First-principles data

monoclinic Mg1 P4 Si2 Zn1 (space group Cm, no. 8) / DFT-HSE06 / computed band gap 1.12 eV
monoclinic Ge1 S2 Se2 Sn5 Te2 (space group Cm, no. 8) / MACE-MPA-0 (machine-learned potential) / volume 28.2 Å³/atom
Nb2MoIr (space group Fm-3m) / AM05 / volume 16.0 Å³/atom
hexagonal Au1 Pt3 (space group P-6m2, no. 187) / DFT-r2SCAN / resistivity times mean free path, ρλ (in the basal plane) 4.891 10⁻¹⁶ Ω m² / resistivity times mean free path, ρλ (along c) 13.41 10⁻¹⁶ Ω m²
VCo2 (space group Immm) / DFT (LDA) / net moment 0.43 μB/atom
tetragonal Cu1 Hf5 (space group P4/mmm, no. 123) / DFT-HSE06 / volume 21.0 Å³/atom
tetragonal Hf4 Nb3 (space group I4/mmm, no. 139) / DFT-r2SCAN / density of states within about 0.2 eV of the Fermi level 1.567 states/eV per atom
rhombohedral Cd1 Mg1 Te4 Zn2 (space group R3m, no. 160) / DFT-PBEsol / hole mass (harmonic mean over directions) 0.228 m_e / shear modulus (Hill average) 16.57 GPa / Young's modulus (Hill average) 44.08 GPa / elastic constant C11 68.61 GPa / elastic constant C12 30.47 GPa